DFT results

zirconium rhodium germanide ZrRh$_{6}$Ge$_{4}$ (P$\bar{6}$m2), neutral C$_{i}$ center, 33-atom cell / SCAN / density of states N(E) averaged over approximately E$_{F}$ ± 0.4 eV: 0.423 states/eV per atom
Lu$_{4}$Co$_{2}$Sn$_{5}$ intermetallic (C2/m) / DFT-LDA (remark: doubtful: it includes the strain energy of another functional's geometry) / ΔE$_{f}$: -0.56 eV/atom